compound & space group & case & theory & remark & work function [eV] \\
\hline
Fe₂La₃N₃P₂ (100) & I4/mmm, #139 & 7.5 Å thick film & HSE06 & - & 2.72 \\
GaAgMg₂Ba (100) & I4mm, #107 & 7.0 Å thick film & r²SCAN & - & 3.03 \\
IrRu (001) & Pmma, #51 & 4.7 Å thick film & HLE17 & - & 6.07 \\
CoRh₈ (001) & I4/mmm, #139 & 3.7 Å thick film & GGA-PBEsol & not the ground state & 5.23 \\
Al₃CuRh₂ (110) & P4/mmm, #123 & 8.3 Å thick film & HSE06 & - & 4.70 \\
SnRuLa (001) & C2/m, #12 & 19.9 Å thick film & BLYP & - & 1.99 \\
Mo₃Ti₅ (110) & P4/mmm, #123 & 6.7 Å thick film & HSE06 & - & 4.70 \\
VOF (100) & Pnma, #62 & 10.5 Å thick film & LDA & - & 4.49 \\